At the r2SCAN level, Ag2Cr2O7 (space group P-1) shows a single-crystal elastic constant C24 of -1.5 GPa, a single-crystal elastic constant C25 of -0.5 GPa, a single-crystal elastic constant C26 of -12.8 GPa, a single-crystal elastic constant C34 of -0.8 GPa, a single-crystal elastic constant C35 of -4.3 GPa and a single-crystal elastic constant C36 of -2.2 GPa. According to r2SCAN, CuGa2Hf6 (space group P-62m, #189) has a single-crystal elastic constant C11 of 218 GPa, a single-crystal elastic constant C12 of 82.1 GPa, a single-crystal elastic constant C13 of 89.2 GPa, a single-crystal elastic constant C33 of 195 GPa and a single-crystal elastic constant C44 of 87.0 GPa. At the r2SCAN+U level, HgCr2O4 (space group Fd-3m) shows a single-crystal elastic constant C11 of 224 GPa, a single-crystal elastic constant C12 of 158 GPa and a single-crystal elastic constant C44 of 69.3 GPa. According to r2SCAN, MgNb4Rh5 (space group P4/mmm, #123) has a single-crystal elastic constant C11 of 308 GPa, a single-crystal elastic constant C12 of 132 GPa, a single-crystal elastic constant C13 of 158 GPa, a single-crystal elastic constant C33 of 288 GPa, a single-crystal elastic constant C44 of 96.3 GPa and a single-crystal elastic constant C66 of 42.6 GPa. At the r2SCAN level, BRu6Ta2 (space group Fm-3m, #225) shows a single-crystal elastic constant C11 of 449 GPa, a single-crystal elastic constant C12 of 227 GPa and a single-crystal elastic constant C44 of 181 GPa. According to r2SCAN, Mg2PRh (space group Amm2, #38) has a single-crystal elastic constant C11 of 88.7 GPa, a single-crystal elastic constant C12 of 61.5 GPa, a single-crystal elastic constant C13 of 90.2 GPa, a single-crystal elastic constant C22 of 141 GPa, a single-crystal elastic constant C23 of 49.9 GPa and a single-crystal elastic constant C33 of 149 GPa. At the r2SCAN+rVV10 level, C5H4LiNO3S (space group P-1, #2) shows a single-crystal elastic constant C24 of 0.0 GPa, a single-crystal elastic constant C25 of 0.0 GPa, a single-crystal elastic constant C26 of -0.9 GPa, a single-crystal elastic constant C34 of 1.1 GPa, a single-crystal elastic constant C35 of -0.8 GPa and a single-crystal elastic constant C36 of 1.7 GPa. According to r2SCAN, La4Rh7Sb6 (space group Im-3m, #229) has a single-crystal elastic constant C11 of 159 GPa, a single-crystal elastic constant C12 of 89.6 GPa and a single-crystal elastic constant C44 of 58.6 GPa. At the r2SCAN+rVV10 level, GeHgS (space group Pmmn, #59) shows a single-crystal elastic constant C44 of 1.3 GPa, a single-crystal elastic constant C55 of 3.3 GPa and a single-crystal elastic constant C66 of 16.4 GPa. According to r2SCAN, Ga5Mn2Ti4 (space group P2/m, #10) has a single-crystal elastic constant C11 of 210 GPa, a single-crystal elastic constant C12 of 68.7 GPa, a single-crystal elastic constant C13 of 60.9 GPa, a single-crystal elastic constant C22 of 169 GPa, a single-crystal elastic constant C23 of 74.9 GPa and a single-crystal elastic constant C33 of 193 GPa. According to r2SCAN, Cu2MgS3SeSi (space group Cm, #8) has a single-crystal elastic constant C11 of 129 GPa, a single-crystal elastic constant C12 of 46.4 GPa, a single-crystal elastic constant C13 of 60.8 GPa, a single-crystal elastic constant C22 of 128 GPa, a single-crystal elastic constant C23 of 64.9 GPa and a single-crystal elastic constant C33 of 95.9 GPa. At the r2SCAN level, AlTa6V (space group Pm-3, #200) shows a single-crystal elastic constant C11 of 309 GPa, a single-crystal elastic constant C12 of 125 GPa and a single-crystal elastic constant C44 of 70.3 GPa. At the r2SCAN level, PtScSi2 (space group Cmcm, #63) shows a single-crystal elastic constant C11 of 173 GPa, a single-crystal elastic constant C12 of 88.3 GPa, a single-crystal elastic constant C13 of 109 GPa, a single-crystal elastic constant C22 of 281 GPa, a single-crystal elastic constant C23 of 151 GPa and a single-crystal elastic constant C33 of 191 GPa. According to r2SCAN, Y3Zr2TaN6 (space group C2/m) has a single-crystal elastic constant C44 of 172 GPa, a single-crystal elastic constant C55 of 171 GPa, a single-crystal elastic constant C66 of 157 GPa, a single-crystal elastic constant C15 of -21.8 GPa, a single-crystal elastic constant C25 of 22.1 GPa and a single-crystal elastic constant C35 of 0.5 GPa. At the r2SCAN+rVV10 level, GeLa6S3Se2 (space group C2/m, #12) shows a single-crystal elastic constant C11 of 177 GPa, a single-crystal elastic constant C12 of 25.8 GPa, a single-crystal elastic constant C13 of 30.0 GPa, a single-crystal elastic constant C22 of 132 GPa, a single-crystal elastic constant C23 of 76.1 GPa and a single-crystal elastic constant C33 of 123 GPa. At the r2SCAN+U level, F5NiPd (space group P-1, #2) shows a single-crystal elastic constant C45 of 13.3 GPa, a single-crystal elastic constant C46 of 0.7 GPa and a single-crystal elastic constant C56 of 8.3 GPa. According to r2SCAN, NaCl-type NPr has a single-crystal elastic constant C11 of 283 GPa, a single-crystal elastic constant C12 of 72.1 GPa and a single-crystal elastic constant C44 of 92.5 GPa. According to r2SCAN+U, F3O3V2 (space group P1, #1) has a single-crystal elastic constant C24 of -20.8 GPa, a single-crystal elastic constant C25 of 2.4 GPa, a single-crystal elastic constant C26 of -0.2 GPa, a single-crystal elastic constant C34 of -2.7 GPa, a single-crystal elastic constant C35 of -8.2 GPa and a single-crystal elastic constant C36 of -10.5 GPa. At the r2SCAN+U level, CaFe2LaO6 (space group Pmn2_1, #31) shows a single-crystal elastic constant C44 of 71.3 GPa, a single-crystal elastic constant C55 of 81.2 GPa and a single-crystal elastic constant C66 of 90.5 GPa. At the r2SCAN+U level, KCuCrF6 (space group P21/c) shows a single-crystal elastic constant C46 of -0.2 GPa. At the r2SCAN level, InMnPd4 (space group C2/m, #12) shows a single-crystal elastic constant C11 of 203 GPa, a single-crystal elastic constant C12 of 148 GPa, a single-crystal elastic constant C13 of 103 GPa, a single-crystal elastic constant C22 of 185 GPa, a single-crystal elastic constant C23 of 134 GPa and a single-crystal elastic constant C33 of 201 GPa. According to r2SCAN, V-phase Al5Cu6Mg2 has a single-crystal elastic constant C11 of 202 GPa, a single-crystal elastic constant C12 of 67.9 GPa and a single-crystal elastic constant C44 of 68.8 GPa. According to r2SCAN, Ag3La2Pt2 (space group C2/m, #12) has a single-crystal elastic constant C11 of 133 GPa, a single-crystal elastic constant C12 of 76.9 GPa, a single-crystal elastic constant C13 of 71.8 GPa, a single-crystal elastic constant C22 of 113 GPa, a single-crystal elastic constant C23 of 82.1 GPa and a single-crystal elastic constant C33 of 114 GPa. At the r2SCAN+rVV10 level, CuPS5Ta (space group P-1, #2) shows a single-crystal elastic constant C24 of -1.1 GPa, a single-crystal elastic constant C25 of 1.0 GPa, a single-crystal elastic constant C26 of 0.3 GPa, a single-crystal elastic constant C34 of 2.2 GPa, a single-crystal elastic constant C35 of -0.7 GPa and a single-crystal elastic constant C36 of 0.8 GPa.